Calculated properties

Crystal & Symmetry & System & Functional & min. optical phonon freq. at Γ (imag. as negative) [cm^-1] \\
\hline
cubic Ta$_2$MoOs & Fm$\bar{3}$m & +3% (001) biaxial strain & DFT-PBE & 138.8 \\
WSe$_2$ & - & 2D slab & DFT-r2SCAN & 173.5 \\
tetragonal Li$_4$PbSe$_2$I$_2$ & P4/mmm & +1.2% uniaxial deformation along [100] & DFT-PBE & 10.07 \\
zinc-blende AlAs & - & -0.75% uniaxial deformation along [111] & MACE-MPA-0 (machine-learned potential) & 331.0 \\